At the HSE06 level, a neutral missing antimony atom in ordered LaPtSb0.5P0.5 [No. 156] (24-atom cell, from the pure elements) (remark: doubtful: it includes the strain energy of another functional's geometry) shows a formation energy of 2.81 eV. At the HSE06 level, a neutral missing magnesium atom in PtMgAs [No. 216] (48-atom cell, from the pure elements) (remark: doubtful: it includes the strain energy of another functional's geometry) shows a formation energy of 1.39 eV. According to r²SCAN, a neutral hydrogen interstitial defect in NbSc6O12 [No. 148] (38-atom cell, from the pure elements) has a formation energy of -2.28 eV. At the revTPSS level, a neutral missing platinum atom in PtIr5W2 [No. 38] (32-atom cell, from the pure elements) (remark: doubtful: it includes the strain energy of another functional's geometry) shows a formation energy of 2.72 eV.